the gas-phase ion-pair formation e⁻ + SO(OH) → S(OH)⁺ + O⁻ + e⁻ by PBE0-D3(BJ)//ωB97X-D3(BJ) (remark: not checked against measurements) → thermochemical threshold E$_{th}$(0 K) 12.96 eV
SiCl$_{2}$SiCl$_{3}$(ads) → SiCl$_{3}$(ads) + SiCl$_{2}$(ads) on mixed-terminated (Ni/Si) NiSi(111) by rev-vdW-DF2 (remark: this method missed its lab check; an earlier saddle may be higher) → energy barrier for the surface reaction from the adsorbed initial state 0.42 eV
La$_{2}$O$_{3}$ in P$\bar{3}$m1, A-type structure, in tension along [10-10], other stresses relaxed by r2SCAN → effective elastic modulus of the slowest sound wave at tensile strain ε = 22.5% 8.6 GPa
polar orthorhombic (Pca21) ZrO$_{2}$ with Sc on 3.12% of the cation sites and Nb on 3.12% of the cation sites, stress-free, one quasi-random Zr30ScNbO64 cell, uniform polarization reversal with the polar and spacer layers swapping roles by HSE06 on r2SCAN+rVV10 geometries (remark: another path to the same state is lower) → theoretical bandgap (at the transition state) 5.19 eV
Ge dangling bond back-bonded to three Ge atoms near the Al$_{2}$O$_{3}$/Ge(001) interface, 0.5 Å into the Ge from interface 2, the lower (001) face of Ge against Al2O3 by HISS (remark: one site in one model; the same calculation in HSE06 failed its lab check on Si and SiC) → (0/-1) charge transition level above the Ge VBM 0.36 eV
the first transition state in the aqueous oxidation of the Ge-Si bond of GeH(SiH3)2-SiH3 (a cluster model of SiGe) by HO2⁻, 3 further explicit waters, etchant at 1 mol/L, multistep oxidation; at this point: Si-O forms by B3LYP-D4/C-PCM → Ge–Si distance to the leaving group 2.384 Å, magnitude of the imaginary wavenumber 46 cm⁻¹
reaction [GeCl$_{2}$(OH)$_{3}$]⁻ + Cl⁻ + H⁺ ⇌ [GeCl$_{3}$(OH)$_{2}$]⁻ + H$_{2}$O in aqueous solution by ωB97M-V/C-PCM//B3LYP-D4 with no outer waters and a literature proton hydration energy (remark: not checked against measurements, and ωB97M-V/SMD's mean absolute error on binding constants is 8.1 log units) → common logarithm of the reaction equilibrium constant at 25 °C -2.3
amorphous SiO$_{2}$ bearing 4.1 OH groups per square nanometer, surface O atom (bonded to H and Si, and to Mg of the adsorbate; 0.2 Å below the adsorbate-free surface's top heavy atom) beside the adsorbed product of the step O-H* + O-Mg(C5H5)* → (O)2Mg* + CpH (earlier: MgCp2 binds at O-H and loses Cp as CpH), coverage 0.69 per nm² by r2SCAN ΔSCF on r2SCAN+rVV10 geometries (remark: its lab check passed, but had no case like this; one small patch, and a learned potential made the glass; the surface is metastable, as it has a lower form; the product may have lower forms) → O 1s core ionization energy (relative to the vacuum level of the surface with no adsorbate, calibrated using one experimental peak) 539.93 eV, O 1s chemical shift referenced to the substrate's own O 1s line 1.73 eV, O 1s core-level shift excluding final-state screening, relative to the same line of the substrate 1.19 eV, O 1s final-state shift vs. the substrate line 0.54 eV